r2SCAN predicts that a Ge dopant on a Bi site (Ge(Bi)) in a sheet of SiBiTe3 (1 in every 6 substituted) (remark: doubtful) has a net spin magnetisation per cell of 0.500 Bohr magnetons and a max. atomic spin moment m_s of 0.055 Bohr magnetons.
optPBE-vdW predicts that a Sc dopant on a Cd site (Sc(Cd)) in rock-salt cadmium(II) sulfide (space group Fm-3m) (1 in every 16 substituted) (remark: doubtful) has a net spin magnetisation per cell of 0.524 Bohr magnetons and a max. atomic spin moment m_s of 0.019 Bohr magnetons.
rVV10 gives In6ReSe7 (space group R3) (close pair) a net spin magnetisation per cell of 4 Bohr magnetons, a max. atomic spin moment m_s of 0.958 Bohr magnetons and a binding energy E_b of the defect pair (negative for attraction) of -1.745 eV.
HSE06 gives a vanadium dopant on a Ge site in monoclinic GeCu2O4 (space group C2/c) (1 in every 4 substituted) (remark: doubtful) a net spin magnetisation per cell of 0.002 Bohr magnetons and a max. atomic spin moment m_s of 0.715 Bohr magnetons.
RS-DDH predicts that Sc substituting for Ti in half-Heusler TiRhSb (space group F-43m) (1 in 8) (remark: doubtful) has a net spin magnetisation per cell of 0.249 Bohr magnetons and a max. atomic spin moment m_s of 0.029 Bohr magnetons.
LDA+U predicts that Na substituting for Ti in LiNbO3-type MgTiO3 (space group R3c) (1 in 8) has a net spin magnetisation per cell of 3 Bohr magnetons and a max. atomic spin moment m_s of 0.494 Bohr magnetons.
optB88-vdW predicts that a neutral Sc vacancy in YSc2Al3N6 (space group P-3m1) (48-atom cell) (remark: doubtful: the moment doesn't fit the electron count, so bands are partly filled on this k-mesh) has a net spin magnetisation per cell of 1.576 Bohr magnetons and a max. atomic spin moment m_s of 0.238 Bohr magnetons.
PBEsol gives a neutral O-site vacancy (v(O)) (2-fold site) in orthorhombic zinc metavanadate (space group Amm2) (36 atoms per supercell) (remark: doubtful: the moment doesn't fit the electron count, so bands are partly filled on this k-mesh) a net spin magnetisation per cell of 1.01 Bohr magnetons and a max. atomic spin moment m_s of 0.721 Bohr magnetons.